Calculated properties

| formula | symmetry | system | functional | remark | result | experimental value |
|---|---|---|---|---|---|---|
| NbWS4 | - | sheet | AM05 | - | work function 5.96 eV | - |
| fcc Pd | - | - | EAM (force field) | - | bulk modulus 195 GPa | bulk modulus = 180 GPa (fcc) |
| Cr3O | P-31c | +2.4% uniaxial strain along [0001], other dimensions held | DFT-PBE | - | calculated band gap 0.00 eV | - |
| HfVO4 | P-4m2 | - | DFT (LDA) | - | density 8.372 g/cm³; mean distance to the nearest neighbour 1.965 Å; lattice constant a 3.416 Å; lattice constant c 4.988 Å; mean distance from the V site to its 4 nearest neighbours 1.931 Å | - |
| Mn2FeCo | P4/mmm | - | DFT-PBEsol | doubtful | density of states at the Fermi level 0.967 states/eV per atom | - |
| CsCl-type CsBr | Pm-3m | at 6 GPa | GW (G₀W₀@LDA) | - | calculated smallest direct gap 6.602 eV | CsBr (CsCl type, Pm-3m) at ambient pressure: band gap = 7.3 eV (mostly low-temperature values) |
| demicheleite-(Br) (BiSBr) | Pnma | - | PBE+D3(BJ) | - | longest distance from Br to its first shell of neighbours 3.044 Å | - |
| Hg2Mg3S4Se | R3m | -2% biaxial strain in the (0001) plane | DFT-PBEsol | - | energy relative to the unstrained cell 5.429 meV/atom; mean in-plane stress, positive in tension -1.760 GPa | - |
| Na2TaNbO6 | R3 | +1.5% biaxial strain in the (0001) plane, other dimensions held | DFT-PBE | doubtful | hole mass (harmonic mean over directions) 2.855 m_e | - |
| GaAlSb2 | R3m | -1.5% uniaxial strain along [11-20] | PET-OMat-S (machine-learned potential) | - | volume 29.9 Å³ per atom | - |
| Lu2Ni2O5 | Pbam | - | PBE+U | - | largest spin moment on one atom 1.740 μB | - |
| AlB3N4 | Pmm2 | at 1 GPa | GFN1-xTB (tight binding) | - | calculated band gap 0.56 eV | - |